Simulation summary

Formula & System & Functional & Remark & XPS chemical shift ΔE$_{b}$ of the In 3d level relative to its mean in the defect-free film [eV] \\
\hline
amorphous oxide of In and Zn in the atomic ratio 1:3 & In atom (with a share of the trapped electrons; neighbours O at 2.19, 2.21, 2.24 and 2.36 Å; H at 2.32 Å; nearest metal In at 2.88 Å; 2.06 Å from the defect) at an O vacancy holding one H (charge -1; as H on metal; the missing O was bonded to 2 In and 1 Zn; nearest metals Zn at 1.9 Å, In at 2.1 Å, In at 2.2 Å, Zn at 2.6 Å and Zn at 2.9 Å) & r²SCAN ΔSCF & not checked against measurements; a learned potential made the glass; it may ionize in a larger cell; metals trap two of the electrons, and in HSE06 such forms are almost never as stable as charge +1; without the cell's charged background, about 0.2 eV higher per unit of positive charge & -0.27 \\
amorphous In-Ga-Zn-O (In:Ga:Zn = 1:3:6) & In atom (with a share of the trapped electrons; neighbours O at 2.06, 2.11 and 2.18 Å; nearest metal Ga at 2.63 Å; 1.62 Å from the defect) at an O vacancy (charge 0; the missing O was bonded to 1 In, 1 Ga and 2 Zn; nearest metals In at 1.6 Å, Ga at 1.9 Å, Zn at 2.1 Å, Zn at 2.1 Å and Zn at 3.5 Å) & r²SCAN ΔSCF & not checked against measurements; a learned potential made the glass & 0.14 \\
amorphous In-Ga-Zn-O (In:Ga:Zn = 3:1:1) & In atom (neighbours O at 2.07, 2.07, 2.11, 2.19 and 2.22 Å; nearest metal Zn at 3.06 Å; 2.64 Å from the defect) at interstitial H (charge +1; as a hydroxyl; nearest metals In at 2.6 Å, Ga at 2.7 Å, In at 2.7 Å, In at 2.8 Å and In at 2.8 Å) & LAK ΔSCF on r²SCAN geometries & not checked against measurements; a learned potential made the glass; without the cell's charged background, about 0.2 eV higher per unit of positive charge & 0.11 \\